{"formula": "amorphous HfO2 surface with an OH density of 6.7 nm⁻²", "case": "reaction [C6H6N]* + Hf(MeCp)2Me(OMe) → Me* + [C6H6N]Hf(MeCp)2(OMe) (Hf(MeCp)2Me(OMe) = methoxo(methyl)bis(methylcyclopentadienyl)hafnium) at a full inhibitor layer of aniline (bound by aniline + OH* → C6H6N* + H2O; 4.2 per nm²), 1.19 nm² cell, gas at 10 Pa", "xc": "transition-state theory on ωB97M-V//r2SCAN+rVV10", "remark": "not checked against measurements; a higher saddle may lie on the way; from a constrained structure, not a true saddle; one patch of a glass that a learned potential made; with estimated vibrations", "lg(r_net / s⁻¹) per site, competing pathways excluded, T = 150 °C": -23.7, "lg(r_net / s⁻¹) per site, competing pathways excluded, T = 250 °C": -19.9, "lg(r_net / s⁻¹) per site, competing pathways excluded, T = 350 °C": -17.4}
{"formula": "the gas-phase ion-pair formation e⁻ + Re(O)H → ReH⁺ + O⁻ + e⁻", "xc": "r2SCAN-D4//ωB97X-D3(BJ)", "remark": "not checked against measurements; includes a large, rough spin-orbit shift; a ground state's spin is unsure", "thermochemical threshold E_th(0 K) [eV]": 12.56}
{"formula": "amorphous InGaZnO4", "case": "O vacancy holding two H (charge +1; as two H on metals; the missing O was bonded to 3 In and 1 Zn; nearest metals Zn at 1.7 Å, In at 2.3 Å, In at 2.3 Å, In at 2.5 Å and Zn at 3.0 Å)", "xc": "HSE06 on r2SCAN geometries", "remark": "not checked against measurements; a learned potential made the glass; the structure isn't a minimum in HSE06; this form is never the stable one in HSE06", "standard deviation σ of the entire In, Ga and H hyperfine pattern in ESR [mT]": 21.6, "rms EPR linewidth ΔB_rms (whole pattern, In, Ga and H hyperfine structure, top-contributing nucleus left out) [mT]": 16.1, "fractional spin participation ratio in a supercell of approximately 170 atoms": 0.044}
{"formula": "Ca2Ni12As7", "sg": "P-6", "case": "r2SCAN structure", "xc": "HSE06 + Boltzmann transport with a constant mean free path", "remark": "the same calculation in r2SCAN missed its lab check; the mean Hall coefficient's sign depends on the scattering that is assumed; so anisotropic that a polycrystal's value can lie far from the mean", "1/(e·abs(mean R_H)) at 295 K [×10²² cm⁻³]": 6.24, "Hall mobility at 295 K divided by the mean free path in nm [cm2/V·s]": 0.560}
{"formula": "coherently strained GaP on (001) silicon", "case": "model's 72 Si atoms bonded to four Si in the Si in a stack", "xc": "PBEsol on HSE06 geometries", "remark": "atoms' shifts narrowly missed their lab check; one small model of the interface; the frozen core made Si's shifts 12% too large in test molecules", "average Si 2p binding-energy shift in the initial-state approximation, referenced to the mean of the interior Si atoms [eV]": 0.01, "minimum initial-state Si 2p core-level shift relative to the mean line inside the Si [eV]": -0.04, "upper end of the range of initial-state Si 2p BE shifts from the mean line inside the Si [eV]": 0.06}
{"formula": "4H-carborundum", "case": "F-vacancy pair (F_C–Va_Si), on the hexagonal site of C and the quasi-cubic site of Si, net spin 1 μB at charge 0 and 0 μB at charge -1", "xc": "DD-r2SCAN", "remark": "such values missed their lab check", "vertical transition energy for radiative electron capture, initial charge state 0 [eV]": 0.87, "vertical excitation energy from the defect level to the CBM, initial charge state -1 [eV]": 1.67, "vertical transition energy for radiative hole capture, initial charge state -1 [eV]": 1.83, "vertical optical transition energy for hole ionization at q = 0 [eV]": 2.64}
{"formula": "clean NiSi(010) (Pnma setting, b the shortest axis)", "case": "surface Ni atom (bonded to H and 5 Si, and to Si of the adsorbate; 0.2 Å above the adsorbate-free surface's top heavy atom) beside reacted SiH3Cl (split into SiH3 (on Ni and Si) and Cl (on Si)), coverage 0.89 per nm²", "xc": "PBEsol ΔSCF on r2SCAN+rVV10 geometries", "remark": "its lab check passed, but had no case like this; the thin slab distorts; the surface is metastable, as it has a lower form; its calibration, in a metal, may not carry over; other products may be lower", "BE(Ni 2p3/2) relative to the Fermi edge with single-line experimental calibration [eV]": 853.16}
{"formula": "amorphous In-Ga-Zn oxide (In:Ga:Zn = 5:1:6)", "case": "O atom (bonded to 2 In and 2 Zn; 2.74 Å from the defect) at an O vacancy (charge +2; the missing O was bonded to 2 In and 2 Zn; nearest metals Zn at 2.3 Å, In at 2.4 Å, Zn at 2.5 Å, In at 2.6 Å and Zn at 3.0 Å)", "xc": "HSE06 on r2SCAN geometries", "remark": "such values missed their lab check; a learned potential made the glass; the sign means little, as η is near 1", "nuclear quadrupole coupling constant C_Q of ¹⁷O [MHz]": 1.96}
{"formula": "bare W(110)", "case": "H2O adsorbed on a full inhibitor layer of hexafluoroacetylacetone (enol) (bound by Hhfac → C5HO2F6* + ½ H2; 2.0 per nm²), 1.48 nm² cell", "xc": "rev-vdW-DF2//r2SCAN+rVV10", "remark": "r2SCAN+rVV10 missed its lab check on layers' densities and losses", "ΔE_ads for the molecularly adsorbed state (negative = stable) [eV]": -1.00}
{"formula": "α-cristobalite SiO2(101) with mixed OSiMe3/OH termination (2.4 and 2.4 nm⁻², respectively)", "case": "etch step (*O)Si(CH3)3 + HF(g) + NH3(g) → (*O)SiF(CH3)2 + CH4(g) + NH3(g) (HF replacing CH3, with NH3 as the proton's relay), 1.63 nm² cell", "xc": "r2SCAN+rVV10", "lower bound on ν‡, the imaginary frequency at the saddle point [1/cm]": 964}
{"formula": "the aqueous cleavage of the Si-O bond of SiF3-OSi(OH)3 (a cluster model of SiO2) by water (helped by HF)", "case": "3 further explicit waters, etchant at 1 mol/L, associative path", "xc": "ωB97M-V/SMD//B3LYP-D4", "remark": "this method missed its lab check", "ΔG_PC relative to isolated reactants (T = 25 °C) [kJ/mol]": 29.4}
{"formula": "Ru(0001) with a quarter monolayer of atomic oxygen adsorbed at hcp hollows in a (2×2) arrangement", "case": "C atom (in CO; bonded to O, and to Ru of the surface) of reacted COS (split into CO (on Ru) and S (on Ru)), coverage 0.99 per nm²", "xc": "r2SCAN on r2SCAN+rVV10 geometries", "remark": "other products may be lower", "atoms-in-molecules (AIM) charge on C in the ground state [e]": 0.95, "final-state partial charge on C from Bader analysis, including the charge of the core hole [e]": 0.27, "Bader electrons gained by the adsorbate upon core-hole creation (overestimates the charge transfer)": 1.08}